DFT results

HSE06 hybrid DFT predicts that an O vacancy near the interface of amorphous SiO2 on amorphous InGaZnO4 (model 2) (0.5 Å into the amorphous InGaZnO4 from interface 1, at a site bonded to 1 In + 1 Si + 1 Zn) (remark: one site in one model; one charge is only metastable; the glass itself may hold the carrier; includes a wider rearrangement of the stack; not converged with the cell's size; a lower structure may be missing; this method missed its lab check; includes rebonding) has a vertical defect level above the valence band edge of amorphous InGaZnO4, charge state +1 to +2 of 1.21 eV, an E_rel (q: +1 → +2, after the vertical transition) of 1.87 eV and a mass-weighted displacement ΔQ between charge states +2 and +1 of 8.1 amu^½ Å.
HSE06 hybrid DFT predicts that near-interface oxygen vacancy in a-Al2O3/a-InGaZnO4 (6.4 Å into the amorphous InGaZnO4 from interface 1, at a site bonded to 2 In + 2 Zn) (remark: one site in one model; a metastable level; the glass itself may hold the carrier; this method missed its lab check; includes rebonding) has a vertical defect level above the valence band edge of amorphous InGaZnO4, charge state +1 to 0 of 3.01 eV, an E_rel (q: +1 → 0, after the vertical transition) of 0.59 eV, a vertical defect level above the valence band edge of amorphous InGaZnO4, charge state 0 to +1 of 1.16 eV, an E_rel (q: 0 → +1, after the vertical transition) of 1.25 eV and a mass-weighted displacement ΔQ between charge states +1 and 0 of 8.1 amu^½ Å.
HSE06 hybrid DFT predicts that near-interface oxygen vacancy in a-HfO2/a-InGaZnO4 (0.7 Å into the amorphous InGaZnO4 from interface 1, at a site bonded to 1 Hf + 1 In + 1 Zn) (remark: one site in one model; a metastable level; the glass itself may hold the carrier; a nearby site is lower; a lower state of another sort isn't counted; this method missed its lab check; includes rebonding) has a vertical defect level above the valence band edge of amorphous InGaZnO4, charge state +1 to 0 of 3.39 eV, an E_rel (q: +1 → 0, after the vertical transition) of 1.23 eV, a vertical defect level above the valence band edge of amorphous InGaZnO4, charge state 0 to +1 of 1.54 eV, an E_rel (q: 0 → +1, after the vertical transition) of 0.62 eV and a mass-weighted displacement ΔQ between charge states +1 and 0 of 15.6 amu^½ Å.